Relaxed structures from a DFT study of these cases:
- a C dangling bond (backed by three Si) with added S near the interface of SiO2 on the polar faces of 4H-SiC
- a C dangling bond (backed by three Si) near the interface of SiO2 on the polar faces of 4H-SiC

They can include metastable forms and reference structures, such as a clean host or a free molecule. Learned potentials proposed many of the starting structures, and made any amorphous part.

A periodic cell (C91H7O63SSi120, charge +3), relaxed in r2SCAN:
282
Lattice="11.0972 0 0 -0.4268 11.089 0 -0.8096 0.6209 25.9901" pbc="T T T"
C 4.067 4.641 0.488
C 4.916 1.638 0.64
C 3.16 7.628 0.613
C 10.829 0.101 0.725
C 7.929 1.034 0.731
C 1.921 2.434 0.701
C 0.978 5.253 0.699
C 6.151 6.862 0.69
C 8.265 9.019 0.689
C 2.295 10.581 0.734
C 9.994 3.018 0.756
C 7.018 3.882 0.772
C 9.184 6.043 0.788
C 0.18 8.272 0.784
C 5.285 9.814 0.762
Si 2.765 5.854 1.159
Si 3.668 2.935 1.254
Si 5.737 5.137 1.283
Si 7.846 7.314 1.329
Si 4.869 8.083 1.316
Si 1.885 8.818 1.328
Si 7.014 10.31 1.25
Si 4.021 11.044 1.346
Si 1.408 0.645 1.36
Si 6.579 2.173 1.354
Si 0.53 3.574 1.422
Si 8.719 4.301 1.372
Si -0.241 6.575 1.414
Si 9.968 9.484 1.358
Si 9.606 1.342 1.48
C 2.746 5.838 3.112
C 1.458 0.676 3.236
C 6.583 2.147 3.236
C 3.621 2.899 3.167
C 8.73 4.347 3.248
C 5.724 5.109 3.188
C 7.875 7.309 3.216
C 4.872 8.068 3.204
C 1.899 8.804 3.216
C 9.995 9.516 3.242
C 7.024 10.305 3.177
C 4.024 11.032 3.226
C 9.591 1.378 3.317
C 0.612 3.593 3.265
C -0.219 6.558 3.266
Si 3.18 1.176 3.845
Si 5.309 3.39 3.847
Si 2.34 4.127 3.818
Si 7.432 5.591 3.843
Si 4.445 6.34 3.814
Si 1.494 7.071 3.837
Si 6.586 8.565 3.821
Si 6.161 0.422 3.852
Si 0.192 1.881 3.92
Si 8.288 2.626 3.882
Si 10.43 4.843 3.886
Si 9.577 7.799 3.871
Si 3.601 9.304 3.853
Si 0.611 10.022 3.864
Si 8.714 10.741 3.886
C 6.165 0.41 5.746
C 3.178 1.168 5.749
C 5.31 3.378 5.743
C 2.338 4.121 5.729
C 7.44 5.59 5.738
C 4.45 6.338 5.72
C 1.491 7.069 5.735
C 6.588 8.558 5.724
C 3.604 9.299 5.749
C 0.195 1.89 5.791
C 8.293 2.625 5.764
C 10.439 4.844 5.762
C 9.584 7.801 5.756
C 0.619 10.028 5.761
C 8.719 10.748 5.77
Si 1.48 0.662 6.399
Si 9.574 1.388 6.384
Si 6.583 2.129 6.375
Si 3.61 2.886 6.383
Si 0.635 3.622 6.379
Si 8.723 4.354 6.368
Si 5.728 5.107 6.358
Si 2.761 5.84 6.377
Si -0.216 6.574 6.364
Si 7.864 7.321 6.354
Si 4.883 8.061 6.363
Si 1.906 8.793 6.38
Si 10.01 9.526 6.389
Si 7.012 10.269 6.389
Si 4.034 11.019 6.384
C 8.727 4.356 8.247
C 5.723 5.112 8.242
C -0.215 6.58 8.242
C 7.859 7.332 8.233
C 1.476 0.669 8.29
C 9.572 1.389 8.259
C 6.577 2.124 8.258
C 3.609 2.884 8.283
C 0.64 3.627 8.26
C 2.756 5.841 8.277
C 4.883 8.063 8.261
C 1.904 8.796 8.274
C 10.009 9.535 8.277
C 7.01 10.278 8.283
C 4.031 11.02 8.283
Si 6.99 3.853 8.841
Si 9.163 6.112 8.829
Si 7.873 0.911 8.922
Si 4.882 1.646 8.945
Si 1.91 2.396 8.931
Si 10.037 3.103 8.859
Si 4.033 4.605 8.922
Si 1.054 5.344 8.916
Si 6.164 6.829 8.892
Si 3.189 7.563 8.919
Si 0.199 8.297 8.904
Si 8.297 9.042 8.906
Si 5.308 9.779 8.925
Si 2.332 10.518 8.919
Si -0.663 11.261 8.914
C 10.05 3.093 10.724
C 6.978 3.849 10.691
C 9.158 6.123 10.677
C 7.875 0.923 10.83
C 1.904 2.412 10.834
C 4.034 4.611 10.827
C 1.049 5.344 10.824
C 6.162 6.832 10.787
C 3.19 7.57 10.824
C 0.19 8.296 10.793
C 8.292 9.046 10.799
C 5.306 9.785 10.827
C 2.324 10.525 10.805
C -0.672 11.277 10.803
C 4.876 1.651 10.871
Si 8.715 4.368 11.115
Si 1.464 0.681 11.428
Si 5.761 5.1 11.405
Si -0.267 6.567 11.417
Si 7.872 7.307 11.406
Si 1.887 8.805 11.437
Si 10.005 9.548 11.415
Si 9.578 1.43 11.479
Si 6.598 2.169 11.471
Si 3.595 2.907 11.521
Si 0.597 3.629 11.48
Si 2.757 5.851 11.473
Si 4.893 8.067 11.483
Si 7.012 10.284 11.458
Si 4.014 11.003 11.498
C 8.751 4.324 12.838
C 1.478 0.676 13.277
C 5.822 5.075 13.277
C -0.285 6.531 13.312
C 7.904 7.264 13.295
C 1.877 8.794 13.304
C 10.017 9.555 13.278
C 7.021 10.276 13.338
C 9.586 1.448 13.444
C 6.621 2.174 13.395
C 0.568 3.624 13.419
C 2.787 5.859 13.37
C 4.922 8.054 13.415
C 4.019 10.976 13.409
C 3.585 2.92 13.472
Si 7.633 5.439 13.827
Si 8.35 2.88 13.915
Si 10.193 4.797 13.882
Si 1.417 7.076 13.925
Si 9.592 7.818 13.879
Si 0.614 10.049 13.916
Si 6.164 0.428 13.992
Si 3.161 1.149 13.991
Si 0.226 1.876 14.027
Si 5.346 3.415 13.993
Si 4.554 6.301 13.951
Si 6.659 8.529 13.994
Si 8.725 10.778 13.96
Si 2.245 4.2 14.068
Si 3.55 9.218 14.063
C 8.71 4.415 15.168
H 1.251 7.149 15.37
O 9.535 7.952 15.502
O 6.051 0.429 15.596
O 2.958 1.024 15.614
O 5.518 3.631 15.613
O 4.805 6.164 15.566
O 6.992 8.564 15.614
O 0.666 10.219 15.553
O 8.732 10.523 15.582
O 0.44 1.667 15.673
O 1.985 4.489 15.667
O 3.316 8.94 15.665
Si 8.486 9.015 16.17
Si 1.534 0.546 16.26
H 8.686 4.457 16.253
Si 5.189 4.918 16.554
Si 2.392 5.138 17.113
O 2.435 6.753 17.096
Si 3.078 8.246 17.141
Si 6.239 0.736 17.167
H 10.436 1.795 17.163
O 7.468 1.774 17.299
O 3.872 4.571 17.416
O 6.28 5.287 17.672
O 8.76 8.977 17.729
O 4.904 1.438 17.767
O 4.551 8.17 17.779
O 6.106 10.386 17.86
O 1.223 11.505 17.853
O 10.02 1.517 17.989
O 2.092 9.111 18.084
O 1.482 4.564 18.313
Si 8.606 2.157 18.388
O 8.732 3.782 18.486
Si 5.586 9.055 18.638
O 8.959 6.493 18.679
Si 8.394 7.989 18.957
Si 1.475 10.324 18.971
O 6.782 8.053 19.052
Si 4.575 2.208 19.162
O 3.01 2.595 19.263
Si 5.901 5.037 19.277
O 5.507 3.479 19.417
Si 8.72 5.084 19.456
Si 1.898 3.691 19.63
O 0.057 10.016 19.67
O 8.135 1.474 19.78
H 4.851 5.93 19.754
O 4.843 9.552 19.965
O 7.259 5.226 20.14
O 0.558 2.977 20.194
O 2.499 10.666 20.197
O 4.967 1.161 20.322
O 9.042 8.586 20.299
O 9.841 4.885 20.597
Si 4.059 10.755 20.675
O 2.458 4.676 20.824
Si 10.074 9.706 20.829
Si 8.663 1.193 21.276
Si -0.497 3.615 21.253
O 9.238 11.004 21.321
O 9.533 2.504 21.707
O 1.083 6.752 21.712
Si 1.685 5.295 22.104
O -0.257 9.045 22.106
O 7.347 0.963 22.221
O 4.538 10.63 22.223
O 0.434 4.272 22.447
Si 0.21 7.651 22.732
Si 5.631 11.5 23.052
O 10.018 6.749 23.195
O 2.58 5.55 23.438
O 5.184 1.497 23.854
O 8.832 4.418 24.077
O 1.136 7.899 24.054
O 9.55 1.903 24.231
O 4.144 3.694 24.197
O 5.089 5.979 24.311
O 3.939 8.187 24.264
O 6.694 8.2 24.284
O 2.373 10.119 24.319
O 8.749 10.256 24.329
O 6.196 10.638 24.293
O -0.019 11.271 24.296
O 2.592 1.604 24.361
Si 9.594 5.822 24.421
Si 3.68 5.168 24.563
Si 4.083 2.21 24.741
Si 2.44 8.557 24.744
Si 5.316 7.501 24.805
Si 7.322 9.628 24.817
Si 9.59 11.57 24.837
Si 1.473 11.309 24.876
Si 8.733 3.07 25.007
S 0.983 3.376 25.021
O 7.339 2.177 25.34
O -0.053 5.542 25.288
O 8.629 6.742 25.345
H 6.229 4.485 25.667
H -0.65 8.849 25.679
H 4.452 10.445 25.658

A periodic cell (C91H7O63SSi120, charge +2, net moment 1 μB), relaxed in r2SCAN:
282
Lattice="11.0972 0 0 -0.4268 11.089 0 -0.8096 0.6209 25.9901" pbc="T T T"
C 4.067 4.641 0.492
C 4.917 1.638 0.645
C 3.16 7.627 0.617
C 10.83 0.1 0.728
C 7.928 1.034 0.739
C 1.925 2.432 0.709
C 0.978 5.253 0.705
C 6.15 6.861 0.694
C 8.265 9.018 0.693
C 2.296 10.581 0.738
C 9.996 3.017 0.758
C 7.018 3.882 0.776
C 9.184 6.043 0.793
C 0.18 8.271 0.788
C 5.285 9.814 0.765
Si 2.764 5.852 1.167
Si 3.667 2.934 1.263
Si 5.738 5.135 1.291
Si 7.846 7.313 1.335
Si 4.87 8.083 1.324
Si 1.885 8.817 1.335
Si 7.015 10.31 1.257
Si 1.408 0.646 1.367
Si 6.581 2.173 1.362
Si 0.533 3.572 1.427
Si 8.72 4.3 1.377
Si -0.241 6.574 1.421
Si 9.969 9.483 1.364
Si 4.022 11.044 1.353
Si 9.606 1.341 1.485
C 2.746 5.838 3.116
C 1.459 0.675 3.239
C 6.583 2.148 3.241
C 3.623 2.9 3.173
C 5.724 5.108 3.192
C 7.875 7.309 3.219
C 4.872 8.068 3.208
C 1.899 8.804 3.22
C 9.995 9.515 3.244
C 7.024 10.305 3.18
C 4.025 11.032 3.23
C 9.592 1.377 3.319
C 0.613 3.592 3.268
C 8.731 4.346 3.251
C -0.219 6.557 3.27
Si 2.342 4.125 3.823
Si 7.433 5.589 3.849
Si 4.447 6.339 3.82
Si 1.495 7.069 3.843
Si 6.587 8.564 3.826
Si 6.163 0.422 3.857
Si 3.181 1.176 3.85
Si 0.193 1.879 3.925
Si 8.29 2.624 3.887
Si 5.311 3.388 3.854
Si 10.431 4.841 3.891
Si 9.578 7.797 3.876
Si 3.602 9.303 3.858
Si 0.612 10.021 3.869
Si 8.715 10.74 3.891
C 6.165 0.411 5.749
C 5.31 3.378 5.748
C 2.337 4.122 5.731
C 7.44 5.59 5.74
C 4.45 6.339 5.723
C 1.49 7.07 5.738
C 6.588 8.559 5.727
C 3.178 1.169 5.752
C 0.195 1.89 5.793
C 8.293 2.626 5.766
C 10.439 4.844 5.765
C 9.584 7.801 5.759
C 3.604 9.3 5.752
C 0.618 10.028 5.763
C 8.719 10.749 5.772
Si 1.479 0.663 6.402
Si 9.573 1.389 6.387
Si 6.582 2.131 6.378
Si 3.609 2.888 6.386
Si 0.635 3.623 6.382
Si 8.723 4.355 6.371
Si 5.727 5.108 6.362
Si 2.76 5.841 6.38
Si -0.218 6.575 6.368
Si 7.863 7.322 6.358
Si 4.882 8.063 6.367
Si 1.905 8.795 6.384
Si 10.008 9.527 6.393
Si 7.011 10.271 6.392
Si 4.033 11.021 6.387
C 8.728 4.356 8.248
C 5.724 5.112 8.244
C -0.215 6.58 8.244
C 7.86 7.331 8.235
C 1.476 0.668 8.291
C 9.573 1.389 8.26
C 6.578 2.124 8.261
C 3.609 2.884 8.285
C 0.641 3.626 8.261
C 2.756 5.841 8.278
C 4.884 8.063 8.262
C 1.904 8.796 8.275
C 10.009 9.534 8.278
C 7.011 10.277 8.284
C 4.031 11.019 8.284
Si 6.99 3.854 8.841
Si 9.162 6.113 8.83
Si 7.872 0.913 8.922
Si 4.881 1.648 8.944
Si 1.909 2.397 8.93
Si 10.036 3.104 8.857
Si 4.032 4.606 8.922
Si 1.052 5.345 8.916
Si 6.163 6.83 8.892
Si 3.188 7.564 8.919
Si 0.198 8.298 8.904
Si 8.296 9.043 8.906
Si 5.307 9.781 8.925
Si 2.331 10.519 8.919
Si -0.664 11.262 8.913
C 10.05 3.093 10.721
C 6.98 3.848 10.691
C 9.159 6.121 10.678
C 7.875 0.922 10.83
C 1.904 2.41 10.834
C 4.035 4.61 10.827
C 1.049 5.343 10.824
C 6.163 6.831 10.788
C 3.19 7.569 10.824
C 0.19 8.296 10.794
C 8.293 9.045 10.8
C 5.306 9.784 10.828
C 2.324 10.524 10.806
C -0.671 11.275 10.804
C 4.877 1.651 10.87
Si 8.72 4.363 11.114
Si 1.467 0.679 11.425
Si 5.764 5.097 11.402
Si -0.264 6.564 11.413
Si 7.875 7.304 11.403
Si 1.89 8.803 11.433
Si 10.007 9.545 11.412
Si 9.58 1.427 11.473
Si 6.6 2.167 11.466
Si 3.597 2.905 11.515
Si 0.599 3.626 11.475
Si 2.759 5.848 11.468
Si 4.896 8.064 11.478
Si 7.014 10.282 11.454
Si 4.016 11.001 11.493
C 8.747 4.329 12.837
C 1.477 0.676 13.277
C 5.819 5.077 13.278
C -0.286 6.532 13.311
C 7.902 7.266 13.295
C 1.877 8.795 13.303
C 10.016 9.557 13.277
C 7.021 10.277 13.337
C 9.585 1.45 13.442
C 6.62 2.175 13.393
C 0.567 3.624 13.419
C 2.785 5.859 13.368
C 4.92 8.054 13.415
C 4.018 10.978 13.408
C 3.584 2.919 13.47
Si 7.634 5.438 13.82
Si 8.352 2.879 13.906
Si 10.194 4.795 13.875
Si 4.554 6.3 13.943
Si 1.418 7.074 13.917
Si 9.594 7.817 13.872
Si 0.615 10.047 13.909
Si 6.166 0.427 13.983
Si 3.162 1.148 13.984
Si 0.226 1.874 14.018
Si 5.346 3.413 13.984
Si 6.66 8.528 13.987
Si 8.726 10.778 13.952
Si 2.247 4.198 14.058
Si 3.552 9.217 14.054
C 8.713 4.411 15.164
H 1.254 7.147 15.362
O 9.536 7.952 15.499
O 0.668 10.216 15.55
O 6.053 0.431 15.592
O 2.958 1.026 15.611
O 5.513 3.627 15.61
O 4.799 6.164 15.565
O 6.99 8.566 15.613
O 8.733 10.525 15.578
O 0.435 1.663 15.671
O 1.992 4.485 15.664
O 3.319 8.945 15.663
Si 1.533 0.546 16.249
H 8.69 4.454 16.25
Si 8.486 9.016 16.159
Si 5.188 4.917 16.544
H 10.42 1.767 17.134
Si 2.396 5.138 17.104
O 2.437 6.753 17.096
Si 3.078 8.247 17.131
Si 6.235 0.74 17.158
O 7.462 1.779 17.305
O 3.876 4.574 17.419
O 6.281 5.284 17.666
O 8.76 8.978 17.722
O 4.9 1.442 17.764
O 4.548 8.173 17.78
O 1.222 11.504 17.846
O 6.101 10.393 17.861
O 10.02 1.523 17.979
O 2.092 9.108 18.083
O 1.485 4.569 18.309
Si 8.607 2.158 18.385
O 8.73 3.782 18.496
Si 5.585 9.059 18.634
O 8.957 6.495 18.682
Si 8.393 7.994 18.95
O 6.781 8.058 19.05
Si 1.476 10.325 18.962
Si 4.571 2.211 19.157
O 3.007 2.596 19.264
Si 5.897 5.039 19.267
O 5.503 3.482 19.418
Si 8.714 5.087 19.459
Si 1.896 3.697 19.625
H 4.847 5.933 19.743
O 0.061 10.018 19.671
O 8.144 1.471 19.78
O 4.847 9.554 19.966
O 7.25 5.231 20.137
O 0.553 2.987 20.188
O 2.502 10.668 20.19
O 4.967 1.165 20.317
O 9.041 8.591 20.292
O 9.832 4.889 20.605
Si 4.06 10.758 20.672
O 2.457 4.678 20.823
Si 10.077 9.706 20.828
Si 8.667 1.193 21.277
Si -0.499 3.62 21.254
O 9.243 11.003 21.324
O 9.537 2.504 21.707
O 1.083 6.751 21.715
Si 1.688 5.295 22.107
O -0.258 9.039 22.104
O 7.347 0.962 22.218
O 4.538 10.636 22.221
O 0.436 4.273 22.445
Si 0.209 7.647 22.737
Si 5.632 11.502 23.055
O 10.017 6.745 23.199
O 2.586 5.55 23.436
O 5.185 1.5 23.853
O 8.836 4.414 24.079
O 1.137 7.898 24.055
O 9.542 1.896 24.23
O 4.144 3.693 24.198
O 5.086 5.979 24.314
O 3.938 8.188 24.267
O 6.69 8.201 24.287
O 2.37 10.117 24.321
O 8.749 10.254 24.332
O 6.199 10.637 24.291
O -0.019 11.27 24.298
O 2.598 1.598 24.363
Si 9.595 5.82 24.43
Si 3.678 5.165 24.572
Si 4.085 2.21 24.749
Si 5.314 7.5 24.814
Si 2.44 8.557 24.752
Si 7.322 9.628 24.824
Si 9.591 11.569 24.843
Si 1.473 11.309 24.884
Si 8.733 3.067 25.013
S 0.987 3.372 25.026
O 7.335 2.182 25.343
O -0.054 5.546 25.292
O 8.624 6.739 25.347
H 6.229 4.483 25.672
H -0.65 8.848 25.683
H 4.451 10.444 25.662

A periodic cell (C91H7O63SSi120, charge +1, net moment 2 μB), relaxed in r2SCAN:
282
Lattice="11.0972 0 0 -0.4268 11.089 0 -0.8096 0.6209 25.9901" pbc="T T T"
C 4.054 4.629 0.494
C 4.93 1.622 0.632
C 3.159 7.604 0.626
C 10.841 0.1 0.741
C 7.947 1.028 0.741
C 1.87 2.397 0.713
C 0.958 5.292 0.727
C 6.151 6.85 0.69
C 8.266 9.015 0.69
C 2.315 10.551 0.732
C 10.001 3.033 0.779
C 7.022 3.877 0.775
C 9.171 6.056 0.805
C 0.176 8.276 0.792
C 5.293 9.801 0.763
Si 3.679 2.909 1.244
Si 2.748 5.844 1.183
Si 5.736 5.126 1.294
Si 4.869 8.071 1.325
Si 1.888 8.8 1.338
Si 7.021 10.305 1.265
Si 1.439 0.605 1.376
Si 6.592 2.166 1.361
Si 0.546 3.601 1.425
Si 8.721 4.31 1.391
Si -0.246 6.584 1.442
Si 7.842 7.313 1.351
Si 9.969 9.482 1.37
Si 4.032 11.028 1.353
Si 9.619 1.347 1.496
C 2.741 5.833 3.124
C 1.461 0.667 3.24
C 6.584 2.143 3.236
C 3.607 2.889 3.15
C 5.719 5.104 3.19
C 7.866 7.311 3.229
C 4.869 8.063 3.207
C 1.897 8.798 3.221
C 9.991 9.514 3.248
C 7.024 10.302 3.182
C 4.027 11.027 3.228
C 9.593 1.378 3.324
C 0.608 3.601 3.271
C 8.726 4.348 3.258
C -0.233 6.564 3.286
Si 5.308 3.383 3.847
Si 2.334 4.123 3.829
Si 4.442 6.335 3.826
Si 6.582 8.563 3.837
Si 6.163 0.418 3.862
Si 3.181 1.165 3.854
Si 0.196 1.883 3.926
Si 8.29 2.624 3.895
Si 10.427 4.843 3.903
Si 7.429 5.589 3.858
Si 1.488 7.066 3.854
Si 9.57 7.799 3.892
Si 3.6 9.297 3.863
Si 0.609 10.013 3.877
Si 8.715 10.74 3.898
C 6.162 0.41 5.749
C 5.304 3.375 5.739
C 2.336 4.118 5.73
C 7.435 5.589 5.743
C 4.447 6.338 5.724
C 1.486 7.068 5.743
C 6.583 8.559 5.732
C 3.177 1.167 5.75
C 0.194 1.89 5.791
C 8.29 2.625 5.768
C 10.435 4.844 5.771
C 9.578 7.802 5.767
C 3.601 9.298 5.753
C 0.615 10.026 5.765
C 8.716 10.748 5.774
Si 1.476 0.663 6.407
Si 9.571 1.388 6.392
Si 6.579 2.13 6.382
Si 3.606 2.886 6.391
Si 0.633 3.623 6.388
Si 8.719 4.355 6.38
Si 5.722 5.107 6.366
Si 2.756 5.84 6.387
Si -0.223 6.575 6.378
Si 7.857 7.322 6.368
Si 4.878 8.062 6.375
Si 1.902 8.793 6.392
Si 10.003 9.527 6.403
Si 7.008 10.271 6.399
Si 4.031 11.019 6.393
C 5.721 5.109 8.244
C -0.218 6.58 8.248
C 7.857 7.33 8.239
C 1.475 0.667 8.29
C 9.572 1.388 8.258
C 6.576 2.124 8.259
C 3.608 2.882 8.284
C 0.639 3.625 8.259
C 8.726 4.355 8.25
C 2.754 5.839 8.279
C 4.881 8.061 8.265
C 1.902 8.795 8.277
C 10.007 9.533 8.281
C 7.01 10.277 8.286
C 4.029 11.018 8.284
Si 6.987 3.856 8.845
Si 9.157 6.112 8.836
Si 7.869 0.915 8.922
Si 4.878 1.649 8.945
Si 1.905 2.398 8.931
Si 10.034 3.104 8.858
Si 4.029 4.606 8.924
Si 1.048 5.345 8.918
Si 6.159 6.829 8.896
Si 3.184 7.564 8.922
Si 0.193 8.299 8.909
Si 8.292 9.044 8.911
Si 5.304 9.782 8.927
Si 2.327 10.52 8.922
Si -0.668 11.264 8.915
C 10.047 3.095 10.716
C 6.981 3.848 10.693
C 9.158 6.119 10.681
C 7.875 0.922 10.829
C 1.904 2.408 10.834
C 4.034 4.609 10.827
C 1.048 5.343 10.824
C 6.163 6.829 10.79
C 3.189 7.568 10.825
C 0.19 8.295 10.796
C 8.293 9.044 10.802
C 5.306 9.783 10.828
C 2.324 10.523 10.806
C -0.671 11.274 10.804
C 4.877 1.65 10.87
Si 8.729 4.354 11.115
Si 1.469 0.674 11.42
Si 5.768 5.092 11.4
Si -0.261 6.561 11.41
Si 7.878 7.299 11.401
Si 1.893 8.799 11.43
Si 10.011 9.542 11.409
Si 7.017 10.279 11.45
Si 9.584 1.426 11.463
Si 6.603 2.163 11.461
Si 3.598 2.9 11.508
Si 0.6 3.621 11.466
Si 2.761 5.844 11.463
Si 4.899 8.06 11.473
Si 4.019 10.997 11.487
C 8.736 4.339 12.838
C 1.476 0.677 13.275
C 5.813 5.08 13.279
C -0.288 6.535 13.311
C 7.898 7.272 13.297
C 1.877 8.797 13.304
C 10.015 9.559 13.277
C 7.019 10.28 13.336
C 9.583 1.454 13.438
C 6.617 2.176 13.392
C 0.564 3.627 13.418
C 2.782 5.86 13.366
C 4.917 8.056 13.413
C 4.018 10.981 13.406
C 3.582 2.92 13.467
Si 7.634 5.439 13.813
Si 8.353 2.88 13.896
Si 10.193 4.794 13.866
Si 4.552 6.3 13.933
Si 1.419 7.073 13.91
Si 9.594 7.817 13.865
Si 0.617 10.046 13.9
Si 8.727 10.78 13.941
Si 6.167 0.427 13.973
Si 3.163 1.147 13.972
Si 0.225 1.875 14.004
Si 5.346 3.413 13.973
Si 2.247 4.196 14.048
Si 6.66 8.529 13.978
Si 3.556 9.218 14.043
C 8.717 4.408 15.162
H 1.26 7.147 15.357
O 9.535 7.954 15.496
O 0.673 10.215 15.547
O 6.055 0.426 15.589
O 2.962 1.029 15.604
O 5.51 3.625 15.605
O 4.791 6.167 15.563
O 6.987 8.573 15.612
O 8.732 10.531 15.573
O 0.434 1.664 15.665
O 2.001 4.483 15.664
O 3.334 8.948 15.661
Si 8.486 9.021 16.145
Si 1.536 0.549 16.234
H 8.697 4.45 16.248
Si 5.189 4.918 16.53
Si 6.228 0.749 17.147
H 10.414 1.759 17.084
Si 2.406 5.141 17.097
O 2.449 6.756 17.103
Si 3.09 8.251 17.121
O 7.455 1.788 17.303
O 3.885 4.575 17.422
O 4.894 1.46 17.75
O 6.283 5.29 17.656
O 8.757 8.985 17.714
O 4.551 8.184 17.799
O 1.23 11.512 17.837
O 10.026 1.542 17.945
O 6.088 10.413 17.88
O 2.105 9.113 18.077
O 1.498 4.581 18.315
Si 8.614 2.165 18.363
O 8.73 3.787 18.496
Si 5.586 9.073 18.648
O 8.959 6.5 18.681
Si 8.398 8.002 18.94
Si 1.494 10.333 18.946
Si 4.575 2.223 19.146
O 6.787 8.073 19.06
O 3.01 2.603 19.279
Si 5.894 5.05 19.253
O 5.503 3.494 19.418
Si 8.71 5.093 19.455
Si 1.899 3.706 19.629
H 4.846 5.945 19.733
O 0.085 10.012 19.662
O 8.174 1.469 19.762
O 4.866 9.56 20
O 7.245 5.243 20.129
O 0.549 2.997 20.182
O 2.517 10.684 20.177
O 4.989 1.174 20.299
O 9.059 8.593 20.282
O 9.82 4.887 20.609
Si 4.07 10.778 20.674
O 2.45 4.676 20.844
Si -0.995 9.7 20.815
Si 8.695 1.183 21.254
Si -0.505 3.619 21.25
O 9.279 11.005 21.306
O 9.543 2.496 21.715
O 1.049 6.73 21.724
Si 1.667 5.284 22.124
O -0.243 9.04 22.099
O 7.387 0.932 22.198
O 4.525 10.694 22.237
O 0.423 4.254 22.453
Si 0.176 7.635 22.742
Si 5.658 11.536 23.045
O 9.948 6.778 23.182
O 2.546 5.538 23.47
O 5.314 1.629 23.813
O 8.826 4.449 24.103
O 1.104 7.854 24.062
O 4.035 3.675 24.208
O 2.747 1.445 24.303
O 9.662 1.976 24.283
O 5.1 5.949 24.313
O 3.91 8.111 24.266
O 6.654 8.237 24.264
O 2.349 10.031 24.31
O 8.727 10.315 24.329
O 6.181 10.663 24.296
O 0.004 11.276 24.311
Si 9.552 5.885 24.454
Si 3.674 5.172 24.58
Si 4.132 2.18 24.727
Si 5.315 7.483 24.811
Si 2.415 8.489 24.761
Si 7.307 9.65 24.823
Si 1.512 11.26 24.874
Si 9.616 11.589 24.863
Si 8.757 3.107 25.04
S 0.926 3.248 25.025
O 7.405 2.151 25.343
O -0.125 5.716 25.3
O 8.516 6.762 25.345
H 6.242 4.485 25.671
H -0.657 8.84 25.688
H 4.454 10.428 25.66
